Calculated properties

* MnNa2S3 (C2/m, No. 12): DFT (r2SCAN) electron m* at 2° relative to [101] 1.7 m_e, me* along b 2.6 m_e, electron m* at 2° relative to [10−1] 6.3 m_e
* BeCa2P2 (Cmc2_1, No. 36): DFT (r2SCAN) me* along a 0.36 m_e, me* along c 0.38 m_e, me* along b 7.7 m_e